Computed values

We ran rev-vdW-DF2//r2SCAN+rVV10 on the reaction HfCp2Me2 → HfC11H13* + CH3* (HfCp2Me2 = bis(cyclopentadienyl)dimethylhafnium) at a full inhibitor layer of pyridine (bound by pyridine → C5H4N* + ½ H2; 4.7 per nm²) on clean Cu(111) surface (simulation cell cross-section 1.48 nm²) (remark: not checked against measurements; a structure isn't fully relaxed; a surface atom is drawn up, over an unknown barrier; from a constrained structure, not a true saddle; the inhibitors move aside, over an unknown barrier) and found that its ΔE_TS (vs. separated reactants) is 4.42 eV, its activation energy E_a referenced to the adsorbed state is 4.96 eV and its inhibitor-induced shift in transition-state energy (inhibited minus uninhibited surface, each at its best site) is 4.36 eV.

When the reaction O-[C6H15Si]* + Ru(EtCp)2 → O-Ru(EtCp)* + [C6H15Si]EtCp (Ru(EtCp)2 = bis(ethylcyclopentadienyl)ruthenium) at a full inhibitor layer of (tert-butyl)(dimethylamino)dimethylsilane (bound by SiMe2(tBu)(NMe2) + H* → SiC6H15* + C2H7N; 2.1 per nm²), less one molecule per cell, on OH-terminated amorphous SiO2 (4.1 OH nm⁻²) (simulation cell cross-section 1.45 nm²) is calculated with HSE06-D3(BJ)//r2SCAN+rVV10 (remark: not checked against measurements; from a constrained structure, not a true saddle; one patch of a glass that a learned potential made; the slab has a lower form), the ΔE_TS (vs. separated reactants) is 4.38 eV and the activation energy E_a referenced to the adsorbed state is 5.36 eV.

We ran optB88-vdW//r2SCAN+rVV10 on the reaction Ru(acac)2(CO)2 → C12H13O6Ru* + H* (by C-H scission, with the H going to the surface's N; Ru(acac)2(CO)2 = bis(acetylacetonato)dicarbonylruthenium) at a full inhibitor layer of aniline (bound by aniline → C6H6N* + ½ H2; 4.5 per nm²), less one molecule per cell, on clean TiN (100) facet (simulation cell cross-section 1.78 nm²) (remark: not checked against measurements; an unconfirmed saddle) and found that its ΔE_TS (vs. separated reactants) is 1.01 eV, its activation energy E_a referenced to the adsorbed state is 2.06 eV and its inhibitor-induced shift in transition-state energy (inhibited minus uninhibited surface, each at its best site) is 2.90 eV.

When the reaction Al(iBu)3 → Al(iBu)2* + iBu* (Al(iBu)3 = triisobutylaluminium) at a full inhibitor layer of aniline (bound by aniline → C6H6N* + ½ H2; 1.9 per nm²) on clean Ru(0001) surface (simulation cell cross-section 1.57 nm²) is calculated with rev-vdW-DF2//r2SCAN+rVV10 (remark: not checked against measurements; an unconfirmed saddle), the ΔE_TS (vs. separated reactants) is -0.25 eV and the activation energy E_a referenced to the adsorbed state is 1.42 eV.

We ran rev-vdW-DF2//r2SCAN+rVV10 on the reaction HfCl4 → HfCl3* + Cl* at a full inhibitor layer of benzoic acid (bound by PhCOOH → C7H5O2* + ½ H2; 2.0 per nm²), less one molecule per cell, on clean W(110) surface (simulation cell cross-section 1.48 nm²) (remark: not checked against measurements) and found that its ΔE_TS (vs. separated reactants) is -2.76 eV, its activation energy E_a referenced to the adsorbed state is 0.38 eV, its inhibitor-induced shift in transition-state energy (inhibited minus uninhibited surface, each at its best site) is -0.14 eV and its E(adsorbed products) − E(separated reactants) is -2.79 eV.

When the reaction [C7H5O2]* + HfCl4 → Cl* + [C7H5O2]HfCl3* at a full inhibitor layer of benzoic acid (bound by PhCOOH + OH* → C7H5O2* + H2O; 5.0 per nm²), less one molecule per cell, on OH-terminated amorphous HfO2 (6.7 OH nm⁻²) (simulation cell cross-section 1.19 nm²) is calculated with rev-vdW-DF2//r2SCAN+rVV10 (remark: not checked against measurements; an unconfirmed saddle; one patch of a glass that a learned potential made), the ΔE_TS (vs. separated reactants) is 0.24 eV and the activation energy E_a referenced to the adsorbed state is 0.65 eV.

When the reaction Hf(NMe2)4 → Hf(NMe2)3* + NMe2* (Hf(NMe2)4 = tetrakis(dimethylamido)hafnium) at a full inhibitor layer of butylphosphonic acid (bound by BuPO3H2 → PC4H10O3* + ½ H2; 5.4 per nm²) on bare Co(0001) (1.47 nm² cell) is calculated with r2SCAN+rVV10 (remark: not checked against measurements; a surface atom is drawn up, over an unknown barrier; the top may be a constrained point on the way into the layer), the ΔE_TS (vs. separated reactants) is 4.35 eV.

We ran optB88-vdW//r2SCAN+rVV10 on the reaction [C4H9S]* + Ta(NtBu)(NMe2)3 → NMe2* + [C4H9S]Ta(NtBu)(NMe2)2 (Ta(NtBu)(NMe2)3 = (tert-butylimido)tris(dimethylamido)tantalum) at a full inhibitor layer of butanethiol (bound by BuSH → C4H9S* + ½ H2; 5.9 per nm²), less one molecule per cell, on clean Mo(110) surface (simulation cell cross-section 1.54 nm²) (remark: not checked against measurements; a structure isn't fully relaxed; a surface atom is drawn up, over an unknown barrier; from a constrained structure, not a true saddle) and found that its ΔE_TS (vs. separated reactants) is 5.43 eV.